formula  space group  case  functional  remark  result
the reaction ScCp2Cl* + Al(CH3)3* → ScCp2* + Al(CH3)3Cl* on Al/Sc-terminated Al3Sc(111)  -  -  harmonic transition-state theory on optB88-vdW//rev-vdW-DF2  the same calculation in rev-vdW-DF2 missed its lab check on barriers; an adsorbate has partly split; a lower path, on which other bonds change too, may exist; only an estimate, as no saddle converged  base-10 logarithm of the per-site reverse rate constant in s⁻¹ at 300 °C and unit coverages 11.2
tetragonal BTO  P4mm  Cr interstitial  r2SCAN with HSE06 band edges  the perfect host is probably unstable at 0 K; a lower state may be missing; less sure for a partly filled d or f shell; a charge may not be stable; the host's gap is unsure  ε(5+/4+) − Ev 0.61 eV; Ec − ε(5+/4+) 2.69 eV; ε(4+/3+) − Ev 0.85 eV; Ec − ε(4+/3+) 2.46 eV
bromine incorporated at one Si lattice site 4.1 Å beneath the NbSi2(10-12) surface (Si-terminated)  -  -  r2SCAN+rVV10 on rescaled rev-vdW-DF2 geometries  the same calculation in rev-vdW-DF2 missed its lab check on pure metals  energy to replace one silicon atom with bromine, referred to gaseous HBr less half a molecule of H2 and to solid silicon 3.00 eV
MoCl5(g) + 5/2 H2O(g) → Mo(s) + 5/4 O2(g) + 5 HCl(g)  -  -  RPBE//rev-vdW-DF2  this method missed its lab check, putting depositions too far uphill  electronic reaction energy ΔEr 6.39 eV; reaction free energy at 200 °C with each gas at 1 bar 4.29 eV; reaction free energy at 300 °C with each gas at 1 bar 3.95 eV; reaction free energy at 400 °C with each gas at 1 bar 3.61 eV
SiO2/strained-Si0.5Ge0.5(001) (in-plane lattice constant of Si)  -  O atom (bonded to 2 Si at 1.61 to 1.62 Å with an angle of 136°; 5.4 Å into the amorphous SiO2 from the interface) in a stack  PBEsol ΔSCF on HSE06 geometries  atoms' shifts narrowly missed their lab check; one small model of the interface; the alloy is an ordered stand-in  O 1s CLS vs. mean BE inside a-SiO2 -0.04 eV; initial-state contribution to the O 1s core-level shift relative to the mean line inside the amorphous SiO2 -0.04 eV; final-state term of ΔEB(O 1s) relative to the mean line inside the a-SiO2 0.00 eV
IrO2  P42/mnm  neutral Ir vacancy, removed Ir referred to the pure element  RPBE on rescaled r2SCAN geometries  not checked against measurements  defect formation energy 2.29 eV
amorphous In-Ga-Zn oxide (In:Ga:Zn = 5:1:6)  -  O atom (bonded to 2 In and 2 Zn; 2.74 Å from the defect) at an O vacancy (charge +2; the missing O was bonded to 2 In and 2 Zn; nearest metals Zn at 2.3 Å, In at 2.4 Å, Zn at 2.5 Å, In at 2.6 Å and Zn at 3.0 Å)  LAK on r2SCAN geometries  such values missed their lab check; a learned potential made the glass; the sign means little, as η is near 1  ¹⁷O QCC (C_Q) -1.77 MHz
substitutional F on the O site in amorphous In-Zn-O (In:Zn = 1:3)  -  charge -1, as a fluoride ion, with two electrons trapped near it, with F bonded to Zn at 2.11 Å, Zn at 2.13 Å, Zn at 2.20 Å, In at 2.31 Å  r2SCAN  a learned potential made the glass; in a larger cell the conduction band may take its electrons  highest harmonic vibrational frequency of the defect atoms (host fixed) 309 cm⁻¹; net atomic charge of that F from Bader analysis -0.81 e
freestanding (001)-oriented HfO2 thin film 8 cation layers thick, cut from the ferroelectric orthorhombic Pca2_1 phase  -  polar c axis, 1 O²⁻ moved from the negative face to the positive face per 1×2 surface supercell of 52 Å²  r2SCAN+rVV10  not checked against measurements; rough, as the bare film leaves this phase  ΔE per added surface charge pair vs. the bare slab (ΔE < 0 is favorable) 3.326 eV
interstitial C at the coincidence interface of tetragonal MoSi2(110) with β-Si3N4(0001)  -  solute coverage 1 atom per 0.53 nm², 3:1 coincidence cell, 29.9° rotation, Si3N4 strained 3.1% and 2.8%  r2SCAN  not checked against measurements; an idealized interface, with no sites tried inside the Si3N4; the fracture surfaces are metastable; includes a transfer of charge that parted faces wouldn't have  ΔEFS of an interstitial solute, bulk MoSi2 site to Si3N4 fracture surface (negative if bound) -3.58 eV
the gas-phase dissociation AlMe(OH) → AlMe + OH  -  -  PBE0-D3(BJ)//ωB97X-D3(BJ)  not checked against measurements  BDE at 0 K 3.97 eV
H-transfer step from adsorbed CH3C(CH2)NH2 to the Co(0001) surface, CH3C(CH2)NH2* → CH3C(CH)NH2* + H*  -  -  harmonic transition-state theory on r2SCAN+rVV10//rev-vdW-DF2  the same calculation in rev-vdW-DF2 missed its lab check on barriers  base-10 logarithm of the forward reaction rate constant in s⁻¹ at 200 °C 9.0; base-10 logarithm of the forward reaction rate constant in s⁻¹ at 300 °C 9.7; base-10 logarithm of the forward reaction rate constant in s⁻¹ at 400 °C 10.2; base-10 logarithm of the per-site reverse rate constant in s⁻¹ at 300 °C and unit coverages 7.3; log10 of the reactive sticking probability at 300 °C 0.0
the gas-phase reaction GeMe3(OSiH3) → GeMe3 + OSiH3  -  -  a collision-limit estimate on r2SCAN-D4//PBE0-D3(BJ)  not checked against measurements  log10(k∞,max/s⁻¹) at 200 °C -30.7; log10(k∞,max/s⁻¹) at 300 °C -22.1; log10(k∞,max/s⁻¹) at 400 °C -16.0
[Hg(C2H7NO)(H2O)3]²⁺(aq)  -  roughly trigonal bipyramidal, singlet, ligand bound by 1 alcohol OH and 1 amine N, protonated at coordinated alcohol O; ligand, in any protonation state: ethanolamine  B3LYP-D4/C-PCM with no outer waters  -  internuclear distance between the most positively charged H and the O bonded to it 0.973 Å; vibrational zero-point energy 456.0 kJ mol⁻¹; CN(Hg) 5
OsO4/Cu(111), clean surface  -  undissociated, 1.14 molecules/nm²  r2SCAN+rVV10  -  total Bader charge summed over the adsorbate atoms, net of nuclear charge -1.59 e; change in surface work function due to the adsorbate 0.43 eV
gas-phase dissociative ionization e⁻ + Te(SiMe3)F → Te(SiMe3) + F⁺ + 2 e⁻  -  -  B2GP-PLYP-D3(BJ)//ωB97X-D3(BJ)  not checked against measurements  thermodynamic threshold (T = 0 K) 20.73 eV
OH⁻ attack on a GeHF2-SiH3 cluster representing SiGe with Ge–Si bond rupture in aqueous medium  -  associative attack at 1 molar etchant, with 3 more water molecules included explicitly  PBE0-D3(BJ)/SMD//B3LYP-D4  this method missed its lab check  complexation free energy at 25 °C (reactant complex minus separated reactants) 34.3 kJ mol⁻¹; Gibbs free energy at 25 °C of adduct intermediate Int1 referenced to the infinitely separated reactants -42.0 kJ mol⁻¹; relative Gibbs energy ΔG of INT2 (bond cleaved, incoming group bound to the central atom, 25 °C, separated reactants as zero) 79.0 kJ mol⁻¹; product-complex free energy at 25 °C, referenced to the free reactants -61.6 kJ mol⁻¹
free pair of neutral tellurium and hafnium atoms  -  most stable electronic state found  scalar-relativistic r2SCAN  -  E(HOMO) at a distance of 0.9 Å -4.54 eV; E(HOMO) at a distance of 1 Å -3.72 eV; E(HOMO) at a distance of 1.1 Å -4.35 eV; E(HOMO) at a distance of 1.2 Å -4.12 eV; E(HOMO) at a distance of 1.3 Å -4.14 eV; E(HOMO) at a distance of 1.4 Å -4.24 eV
amorphous In-Ga-Zn-O (In:Ga:Zn = 2:1:2)  -  O atom (bonded to 2 In, 1 Ga and 1 Zn at 1.99 to 2.29 Å), melt-quench model no. 1, without defects  HSE06 on r2SCAN geometries  such values missed their lab check; a learned potential made the glass  ¹⁷O QCC (C_Q) 1.68 MHz
gaseous SiH3(CH2SiMe3)⁺  -  doublet, cation of: (trimethylsilylmethyl)silane  ωB97X-D3(BJ)  -  shortest central atom–ligand distance d(Si–H) 1.475 Å; maximum centre-to-ligand Si–H distance 1.487 Å; centre-to-ligand Si–C distance 1.932 Å; smallest C-Si-H angle (at the central atom) 98 degrees; largest C-Si-H angle (at the central atom) 111 degrees; smallest H-Si-H angle (at the central atom) 113 degrees
clean RuAl(110) surface  -  surface Ru atom (bonded to H, 6 Al and 4 Ru, and to Si of the adsorbate; 0.1 Å above the adsorbate-free surface's top heavy atom; one of 2 alike) beside reacted SiH2(NMe2)2 (split into C4H12N2Si (on Al and Ru) and 2 × H (on Ru)), adsorbed at an areal density of 1.00/nm²  r2SCAN on r2SCAN+rVV10 geometries  other products may be lower  ground-state Bader charge of Ru -1.75 e; Bader charge on core-ionised Ru, counting the hole's positive charge -1.63 e; full span of initial-state Ru 3d5/2 XPS shifts within the set of like atoms (highest − lowest) 0.12 eV
the gas-phase dissociative electron attachment e⁻ + WFCl → WF + Cl⁻  -  -  CCSD(T)//ωB97X-D3(BJ)  not checked against measurements; includes a large, rough spin-orbit shift; a ground state's spin is unsure  thermodynamic threshold (T = 0 K) 1.30 eV
free pair of neutral oxygen and tantalum atoms  -  lowest-lying state found, measured from the free-atom dissociation limit  scalar-relativistic PBE0  not checked against measurements; lacks spin-orbit coupling, which matters here  pair potential V(r) at r = 1.4 Å -4.145 eV; pair potential V(r) at r = 1.5 Å -6.671 eV
bare Ir(111) slab  -  Cl atom (in Cl2Si; bonded to Si, and to Ir of the surface) of reacted Si2Cl6 (split into Cl2Si (on Ir), Cl3Si (on Ir) and Cl (on Ir)), adsorbed at an areal density of 0.98/nm²  PBEsol ΔSCF on r2SCAN+rVV10 geometries  its lab check passed, but had no case like this; other products may be lower  Cl 2p3/2 binding energy (referenced to the Fermi level, calibrated to one measured line) 198.80 eV
bare TiN(100) versus amorphous SiO2 with 4.1 OH per nm²  -  initial uptake of MoCl5 with no inhibitor, precursor at 10 Pa  transition-state theory on optB88-vdW//r2SCAN+rVV10 (no better than guessing on published processes)  r2SCAN+rVV10 missed its lab check on sticking probabilities; first steps on ideal surfaces, not a film's selectivity; one patch of a glass that a learned potential made; the slab has a lower form; this approach missed its lab check on selectivity; uptake on SiO2 may be too low; uptake on TiN(100) may be too high  lg of the uptake rate on TiN(100) relative to that on SiO2, at 250 °C 0.0; lg of the uptake rate on TiN(100) relative to that on SiO2, at 400 °C 0.4; lg of the uptake rate on TiN(100) relative to that on SiO2, at 550 °C 1.0
N on O's site in amorphous In-Ga-Zn oxide (In:Ga:Zn = 2:1:3)  -  at an O site originally bonded to Zn at 1.89 Å, In at 2.05 Å, In at 2.12 Å  DD-PBE0  a learned potential made the glass; not checked against measurements, and a related check on crystals missed; one site in one model  Ec − ε(1+/1−) 0.53 eV; ε(1+/1−) − Ev 2.28 eV
fluorinated wurtzite ZnO(10-10), with 11.9 F per nm²  -  top Zn atom (originally bonded to 4 F and 1 O) carrying 2 C2H5 (the surface has 2 F fewer), 1.34 nm² cell  r2SCAN+rVV10  a state may be metastable; the surface is metastable, as it has a lower form  Bader atomic charge of Zn 0.86 e; net Bader charge of all ligands -0.64 e; displacement of the Zn atom toward the vacuum 1.46 Å; number of unbroken bonds between the Zn atom and the surface 0.0
reaction in water with NH2OH and Ti(OH)3(OTi(OH)3) as reactants and Ti(OH)3(ONH2) and Ti(OH)4 as products  -  purely implicit solvation in pure water, undissociated molecules at 1 M  r2SCAN-D4/SMD//B3LYP-D4  checked against only a few measurements  Gibbs free energy change for the reaction at 25 °C -19.4 kJ mol⁻¹
beta-silicon nitride  P63/m  Mg dopant on a Si site, defect conc. 1E20/cm³, zero charge, 2 unpaired e⁻  r2SCAN + T-matrix and Boltzmann transport  this method missed its lab check; leaves out scattering by the defect's spin or reorientation; this method makes the pure crystal's conductivity far too high; the force constants are rough; sensitive to a small gap between the defect's levels  mean phonon-defect scattering rate τ⁻¹ at a frequency of 2 THz 3.3 ns⁻¹; mean phonon-defect scattering rate τ⁻¹ at a frequency of 3 THz 39 ns⁻¹; mean phonon-defect scattering rate τ⁻¹ at a frequency of 4 THz 56 ns⁻¹; mean phonon-defect scattering rate τ⁻¹ at a frequency of 6 THz 280 ns⁻¹; mean phonon-defect scattering rate τ⁻¹ at a frequency of 8 THz 220 ns⁻¹; mean phonon-defect scattering rate τ⁻¹ at a frequency of 12 THz 160 ns⁻¹
free pair of neutral fluorine and rhenium atoms  -  spin treatment: unrestricted, state: lowest found  scalar-relativistic PBE0  unlike r2SCAN's  number of excess majority-spin electrons at a distance of 1.4 Å 4
CHCCHC on Ni(111)  -  -  optB88-vdW//rev-vdW-DF2  the same calculation in rev-vdW-DF2 missed its lab check  formation energy ΔEf with respect to gaseous CH4 and H2 5.01 eV
the reaction PtCl* + H* → Pt* + HCl* on Si-terminated PtSi(011) (axes b < a < c)  -  -  rev-vdW-DF2  this method puts whole depositions too far uphill  ΔE of reaction with adsorbates at infinite separation 1.59 eV